{"compound": "Si(001)-(2×1)-Br surface", "system": "reaction H2(g) + Br* → H* + HBr(g) (exchange with a surface group; the two bonds swap partners) at a surface Si atom, lateral cell area of 2.36 nm²", "method": "transition-state theory on ωB97M-V//r2SCAN+rVV10 with a CCSD(T) cluster correction", "remark": "not checked against measurements", "log10 of the reaction rate per free site in s⁻¹ from the gas at 1 Torr and 400 °C": -12.2, "log10 of the reaction rate per free site in s⁻¹ from the gas at 1 Torr and 600 °C": -8.5, "log10 of the reaction rate per free site in s⁻¹ from the gas at 1 Torr and 800 °C": -6.1, "log10 of the reaction rate per free site in s⁻¹ from the gas at 1 Torr and 1000 °C": -4.5}
{"compound": "m-hafnium(IV) oxide", "system": "Ir_Hf defect", "method": "DD-RSH-CAM", "remark": "spin-orbit coupling matters here, and is left out; less sure for a partly filled d or f shell; the carriers may be the host's own; a charge may not be stable", "(+3/+2) level relative to the valence band maximum [eV]": 0.54, "(+3/+2) level's depth below the conduction band minimum [eV]": 6.25}
{"compound": "amorphous SiO2 with 4.1 OH per nm²", "system": "reaction O-H* + HfCl4 → O-HfCl3* + HCl at a full inhibitor layer of benzotriazole (bound by benzotriazole + OH* → C6H4N3* + H2O; 2.1 per nm²), less one molecule per cell,, 1.45 nm² cell, gas at 10 Pa", "method": "transition-state theory on rev-vdW-DF2//r2SCAN+rVV10", "remark": "not checked against measurements; one patch of a glass that a learned potential made; the reference layer relaxed to a lower form; the slab has a lower form; with estimated vibrations", "Arrhenius activation energy of the reaction from the adsorbed state at 250 °C [eV]": 1.12, "log10 k_fwd (k_fwd in s⁻¹, adsorbed reactant) at 250 °C": 2.3, "base-10 logarithm of the reverse rate coefficient in s⁻¹ at 250 °C": 11.4, "base-10 logarithm of the reactive sticking coefficient, 250 °C": -3.8}
{"compound": "dissociative ionization of gas-phase GeCl4(NH3) by electron impact to give GeCl3(NH3)⁺ + Cl + 2e⁻", "method": "B2GP-PLYP-D3(BJ)//ωB97X-D3(BJ)", "remark": "not checked against measurements", "thermochemical threshold at 0 K [eV]": 9.77}
{"compound": "zinc-blende gallium monoarsenide", "space_group": "No. 216", "system": "B_As defect, charge -2, atom: As with 4 Ga at 2.45 to 2.53 Å, 3.9 Å from the defect", "method": "r2SCAN ΔSCF", "remark": "such values missed their lab check; one k-point can split like atoms by about 0.3 eV", "As 3d BE shift vs. pristine crystal [eV]": -0.57, "initial-state contribution to the As 3d core-level shift relative to the perfect crystal [eV]": -0.55, "final-state relaxation contribution to the As 3d BE shift from the perfect-lattice value [eV]": -0.02}
{"compound": "gas-phase dissociative electron attachment e⁻ + SiH3Et → SiH2Et⁻ + H", "method": "PBE0-D3(BJ)//ωB97X-D3(BJ)", "remark": "not checked against measurements", "thermochemical threshold at 0 K [eV]": 2.63}
{"compound": "the reaction HCN* → CH* + N* on Ru(10-11)", "method": "harmonic transition-state theory on RPBE//rev-vdW-DF2", "log10 of the forward rate constant in s⁻¹ at 200 °C": 4.4, "log10 of the forward rate constant in s⁻¹ at 300 °C": 6.0, "log10 of the forward rate constant in s⁻¹ at 400 °C": 7.1, "log₁₀(k_−1/s⁻¹), reverse step, per site with θ = 1 for each reacting adsorbate, T = 300 °C": -4.2, "log10 of the reactive sticking probability at 300 °C": 0.0}
{"compound": "clean W(110) surface", "system": "reaction MoF6 → MoF6* (between the inhibitors) at a full inhibitor layer of acetylacetone (enol) (bound by Hacac → C5H7O2* + ½ H2; 2.7 per nm²), slab cell with a surface area of 1.48 nm²", "method": "rev-vdW-DF2//r2SCAN+rVV10", "remark": "not checked against measurements; the inhibitors move aside, over an unknown barrier", "reaction energy from the separated reactants to the adsorbed products [eV]": -1.12}
{"compound": "H-passivated Ge(111) surface with one H bonded to each top-layer Ge", "system": "cell's unreacted Ge-H bonds (8, held in place) around the step Ge-H* + HfCl4 → Ge-HfCl3* + HCl, A_cell = 1.2 nm²", "method": "PBEsol Born charges", "remark": "not checked against measurements; the product may have lower forms; rough, from few k-points", "total IR absorption intensity of these bonds' stretches in the step's product state (E-field along the surface normal) [km/mol]": 101}
{"compound": "amorphous ternary oxide containing indium and gallium in a mole ratio of 2 to 1", "system": "O atom (bonded to 3 In and 1 Ga; 3.28 Å from the defect) at interstitial H (charge -1; as a hydroxyl; nearest metals Ga at 2.4 Å, In at 2.5 Å, Ga at 2.6 Å, In at 2.6 Å and In at 2.7 Å)", "method": "r2SCAN", "remark": "such values missed their lab check; a learned potential made the glass; metals trap two of the electrons, and in HSE06 such forms are almost never as stable as charge +1", "oxygen-17 quadrupolar coupling C_Q [MHz]": -3.80, "asymmetry parameter η of the electric field gradient tensor": 0.74}
{"compound": "an O dangling bond (backed by one Al) near the interface of amorphous Al2O3 on monolayer WSe2", "system": "1.0 Å into the amorphous Al2O3 from interface 2", "method": "HSE06+D3(BJ)", "remark": "one site in one model; one charge is only metastable; a nearby site is lower; a lower state of another sort isn't counted; the defect moves or rebonds away from this site; not converged with the cell's size; this method missed its lab check; includes rebonding", "ΔQ (+1/-1) [amu^½ Å]": 27.4}
{"compound": "indium monophosphide (InP)", "space_group": "No. 216", "system": "Be_In at the P core of the 30° Shockley partial dislocation, Burgers vector 1/6⟨112⟩, line along ⟨110⟩, glide plane (111), core structure: glide set, with its core atoms paired along the line, one defect per 16.7 Å of line", "method": "r2SCAN", "remark": "this method missed its lab check in Si; includes the potential of a charged line, which depends on the cell", "dislocation binding energy for a Fermi level 0.49 eV above the valence band maximum, positive if attractive [eV]": 0.28, "dislocation binding energy for a Fermi level 0.99 eV above the valence band maximum, positive if attractive [eV]": 0.28}
{"compound": "amorphous ternary oxide containing indium and gallium in a mole ratio of 3 to 1", "system": "O atom (bonded to 3 In; to 4 In without the defect; 3.52 Å from the defect) at interstitial H (charge +1; as a hydroxyl; nearest metals In at 2.7 Å, In at 2.8 Å, In at 2.8 Å, Ga at 3.0 Å and In at 3.2 Å)", "method": "LAK on r2SCAN geometries", "remark": "such values missed their lab check; a learned potential made the glass; includes a lasting rearrangement of the glass", "oxygen-17 quadrupolar coupling C_Q [MHz]": 3.81}
{"compound": "IGZO (ZnInGaO4)", "space_group": "No. 160", "system": "Si_Ga defect, ordered approximant, net defect charge +1 e, 1×10²⁶ defects/m³, e-ph scattering omitted", "method": "PBEsol (partly with r2SCAN force constants) + T-matrix and Boltzmann transport", "remark": "the same calculation in r2SCAN missed its lab check on dopants that give free carriers; the defect's scattering is probably a little low; the real, disordered material conducts heat much less well", "phonon thermal conductivity normal to the c-axis at 300 K [W/mK]": 24.1, "phonon thermal conductivity parallel to the c-axis at T = 300 K [W/mK]": 18.0}
{"compound": "zinc-blende gallium(III) antimonide", "system": "C_Sb defect, q = -1", "method": "r2SCAN", "direction-independent on-site spring constant k of carbon [eV/Å²]": 12.2}
{"compound": "gas-phase reaction SnH3(OiPr) → SnH2 + iPrOH", "method": "r2SCAN-D4//PBE0-D3(BJ)", "remark": "not checked against measurements", "ΔH_rxn at 298 K [kJ mol⁻¹]": 104.0}
{"compound": "the reaction Ni(CH2CHCH2)(Cp)* + H* → Ni(CH2CHCH2)* + CpH* on Ni-terminated δ-Ni2Si(100) (axes b < a < c)", "method": "harmonic transition-state theory on r2SCAN+rVV10//rev-vdW-DF2", "remark": "the same calculation in rev-vdW-DF2 missed its lab check on barriers", "log10 of the forward rate constant in s⁻¹ at 200 °C, per site at unit coverages": 6.2, "log10 of the forward rate constant in s⁻¹ at 300 °C, per site at unit coverages": 7.3, "log10 of the forward rate constant in s⁻¹ at 400 °C, per site at unit coverages": 8.1, "log₁₀(k_−1/s⁻¹), reverse step, per site with θ = 1 for each reacting adsorbate, T = 300 °C": 4.0}
{"compound": "In-Ga-Zn oxide (amorphous, 1:3:2 metal atomic ratio)", "system": "In atom (bonded to 6 O at 2.05 to 2.39 Å), defect-free, melt-quenched sample 2", "method": "LAK on r2SCAN geometries", "remark": "such values missed their lab check, which had only other elements; a learned potential made the glass", "¹¹⁵In C_Q [MHz]": -299}
{"compound": "hydrogen–tin neutral-atom pair in isolation", "system": "spin-polarized (unrestricted), lowest state found", "method": "scalar-relativistic r2SCAN", "expectation value of the S² operator with the atoms 0.6 Å apart": 3.75, "expectation value of the S² operator with the atoms 0.7 Å apart": 3.75, "expectation value of the S² operator with the atoms 0.8 Å apart": 3.75, "expectation value of the S² operator with the atoms 0.9 Å apart": 0.76, "expectation value of the S² operator with the atoms 1 Å apart": 0.76, "expectation value of the S² operator with the atoms 1.1 Å apart": 0.76}
{"compound": "rutile TiO2 with 1 Sc for Ti and 1 Cl for O in 8 formula units", "system": "lowest arrangement found, stress-free, space group Cm, the ideal rutile cell's axes a ≤ b", "method": "r2SCAN+rVV10", "remark": "not checked against measurements", "cell length a [angstrom]": 4.705, "lattice parameter b [angstrom]": 4.709, "lattice parameter c [angstrom]": 3.021, "formula unit volume Vfu [Å^3]": 33.39, "maximum deviation from 90° of the angles between lattice vectors [deg]": 3.9}
{"compound": "the gas-phase dissociative ionization e⁻ + OsO2 → OsO⁺ + O + 2 e⁻", "method": "r2SCAN-D4//ωB97X-D3(BJ)", "remark": "not checked against measurements; a ground state's spin is unsure", "thermochemical threshold at 0 K [eV]": 15.66}
{"compound": "an isolated pair of neutral Sr and Pd atoms", "system": "lowest electronic state found, relative to the separate atoms", "method": "scalar-relativistic ωB97M-V", "remark": "not checked against measurements", "interaction potential at an internuclear distance of 1.3 Å [eV]": 47.04, "interaction potential at an internuclear distance of 1.4 Å [eV]": 29.44, "interaction potential at an internuclear distance of 1.5 Å [eV]": 18.15, "interaction potential at an internuclear distance of 1.6 Å [eV]": 10.90, "interaction potential at an internuclear distance of 1.8 Å [eV]": 3.301, "interaction potential at an internuclear distance of 2 Å [eV]": 0.221}
{"compound": "surface reaction NH* + O* → OH* + N* on the Al-terminated RuAl(100) surface", "method": "rev-vdW-DF2", "N–H distance in the transition state, breaking bond [angstrom]": 1.43, "length of the forming H-O bond in the transition state [angstrom]": 1.13, "magnitude of the TS imaginary frequency with the slab atoms held fixed [cm^-1]": 709, "q_Bader(ads) at the TS [e]": -2.85, "ΔZPE‡ (forward) [eV]": -0.09}
{"compound": "In-Ga-Zn oxide (amorphous, 3:1:2 metal atomic ratio)", "system": "O atom (bonded to 1 In, 2 Ga and 2 Zn; to 1 In, 2 Ga and 1 Zn without the defect; 3.44 Å from the defect) at an O vacancy holding one H (charge -1; as H on metal; the missing O was bonded to 3 In and 1 Zn; nearest metals In at 1.7 Å, In at 2.1 Å, In at 2.5 Å, In at 2.7 Å and Zn at 3.7 Å)", "method": "HSE06 on r2SCAN geometries", "remark": "such values missed their lab check; a learned potential made the glass; it may ionize in a larger cell; metals trap two of the electrons, and in HSE06 such forms are almost never as stable as charge +1", "oxygen-17 quadrupolar coupling C_Q [MHz]": 3.35}
{"compound": "dissociation AlH(Me-amd)* → AlH* + Me-amd* on the Cu(111) surface", "system": "Me-amd: N,N'-dimethylacetamidinate", "method": "optB88-vdW//rev-vdW-DF2", "remark": "this method puts whole depositions too far uphill", "reaction energy with each species adsorbed separately [eV]": 1.15}
{"compound": "clean Ru(0001) vs. SiOCH modelled as methylated a-SiO2 with 2.8 Si-CH3/nm² and 1.4 OH/nm²", "system": "initial uptake of bis(ethylcyclopentadienyl)ruthenium after the inhibitor iodoethane (100 Pa; a full layer wherever it stays), precursor partial pressure 10 Pa", "method": "transition-state theory on r2SCAN+rVV10 (no better than guessing on published processes)", "remark": "this method missed its lab check on sticking probabilities; first steps on ideal surfaces, not a film's selectivity; one patch of a glass that a learned potential made; the limits are for a further step that takes 1 s or no time; the slab may have a lower form; this approach missed its lab check on selectivity; uptake on Ru(0001) is rough; uptake on SiOCH may be too high", "lower bound on log10(r_uptake on Ru(0001) / r_uptake on SiOCH) at 150 °C": 12.1, "upper limit of log10(R_Ru(0001)/R_SiOCH) for uptake at 150 °C": 16.0}
{"compound": "fluorinated α-Al2O3(0001), with 5.1 terminal F and 5.1 bridging F per nm²", "system": "surface Al atom (bonded to 5 O and F; 3.2 Å below the surface's top heavy atom; one of 14 alike)", "method": "PBEsol ΔSCF on r2SCAN+rVV10 geometries", "remark": "its lab check passed, but had no case like this", "Al 2p3/2 chemical shift referenced to the substrate's own Al 2p3/2 line [eV]": -0.11}
{"compound": "CF2 adsorption on Si0.5Ge0.5(100), each dimer OH-terminated at Si and H-terminated at Ge, in an alternating (zigzag) arrangement along the row", "system": "coverage 0.82 × 10¹⁴ cm⁻², molecular state", "method": "r2SCAN+rVV10", "remark": "one random arrangement of the alloy; at best metastable, as a reacted form is lower in r2SCAN+rVV10", "adsorption-induced deformation energy of the surface [eV]": 0.80, "ΔE_def of the adsorbate [eV]": 0.13, "interaction term of the adsorption energy, with adsorbate and surface in their deformed geometries [eV]": -1.49, "nonlocal dispersion contribution to the adsorption energy [eV]": -0.15, "change in zero-point vibrational energy on adsorption [eV]": 0.07, "harmonic wavenumber of the highest-frequency adsorbate mode [cm^-1]": 1088}
{"compound": "polar orthorhombic (Pca21) HfO2 with Si on 6.25% of the cation sites, with the dopants filling adjacent cation planes in turn, normal to the polar phase's b axis", "system": "stress-free, Hf30Si2O64 cell, uniform polarization reversal with oxygen crossing the cation planes, through Pbcm", "method": "HSE06 on r2SCAN+rVV10 geometries", "remark": "not checked against measurements", "polarization switching barrier [meV per formula unit]": 213.1}
{"compound": "surface decomposition of Ir(CH2CHCCH2)* to Ir* + CH2CHCCH2* over Ir(211)", "method": "r2SCAN+rVV10//rev-vdW-DF2", "remark": "this method puts whole depositions too far uphill", "reaction energy with each species adsorbed separately [eV]": 0.06}
{"compound": "gaseous MoHCl", "system": "name: chlorohydridomolybdenum", "method": "ωB97M-V//ωB97X-D3(BJ)", "weight of Mo-centered 4d orbitals in the vertical-ionization hole orbital [%]": 59, "weight of Mo-centered 5s orbitals in the vertical-ionization hole orbital [%]": 28, "weight of Cl-centered 3p orbitals in the vertical-ionization hole orbital [%]": 9, "RMS radius of the vertically ionized orbital [angstrom]": 1.5}
{"compound": "amorphous ternary oxide containing gallium and zinc in a mole ratio of 1 to 2", "system": "Zn atom (with a share of the trapped electrons; neighbours O at 2.05, 2.14 and 2.14 Å; nearest metal Ga at 2.46 Å; 2.31 Å from the defect) at interstitial H (charge -1; as a hydroxyl; nearest metals Ga at 2.3 Å, Zn at 2.3 Å, Zn at 2.4 Å, Zn at 2.6 Å and Zn at 2.7 Å)", "method": "r2SCAN", "remark": "a learned potential made the glass; metals trap two of the electrons, and in HSE06 such forms are almost never as stable as charge +1; includes a lasting rearrangement of the glass", "increase in s-electron count within the atomic sphere relative to the same atom without the defect": 0.07}